First-principles data

With hybrid DFT (HSE06), we obtain for Al2SeO6 in P321, trigonal a computed Eg of 4.9 eV. Calculations on NaVWI6 in P4_2/m, tetragonal with hybrid DFT (HSE06) yield a computed Eg of 2.4 eV. Calculations on CuFeInO4 in P2/m, monoclinic with r2SCAN+U yield a computed Eg of 1.8 eV. Calculations on CsCd4Fe5S12 in P1, triclinic with DFT (r2SCAN) yield a computed Eg of 1.1 eV.